With HISS, we obtain for RhSn₄ in P3₁21, no. 152 a mean density of states in a window of roughly ±0.4 eV centred on EF of 0.228 states/eV per atom.
Calculations on ScB12 in Fm-3m with LDA+SOC yield a mean density of states in a window of roughly ±0.4 eV centred on EF of 0.081 states/eV per atom.
Calculations on La2AsSe in Fmmm with PBEsol yield a mean density of states in a window of roughly ±0.4 eV centred on EF of 0.424 states/eV per atom and a total energy with respect to the Pmmn-ordered phase of -1.894 meV atom⁻¹.
Calculations on Cr₅Al₂CN₂ in R3̄m, no. 166 (spins ferromagnetic) with GAM yield a mean density of states in a window of roughly ±0.4 eV centred on EF of 0.708 states/eV per atom, a spin polarization P close to the Fermi level of 31.59 % and a maximum local spin moment of 2.525 μ_B.
With r2SCAN, we obtain for In₂SnSe in Pmn2₁, no. 31 (remark: doubtful) a mean density of states in a window of roughly ±0.4 eV centred on EF of 0.122 states/eV per atom.
With vdW-DF-cx, we obtain for OsGaO4 in P21/c a mean density of states in a window of roughly ±0.4 eV centred on EF of 0.554 states/eV per atom.
Calculations on MgRhF₆ in P3̄, no. 147 with PBEsol yield a mean density of states in a window of roughly ±0.4 eV centred on EF of 0.944 states/eV per atom, a spin polarization P close to the Fermi level of -16.25 % and a maximum local spin moment of 0.428 μ_B.
Calculations on MgZrCoRh in P4̄2m, no. 111 (on the lattice of MgZrRuRh) with r²SCAN+rVV10 yield a mean density of states in a window of roughly ±0.4 eV centred on EF of 0.410 states/eV per atom.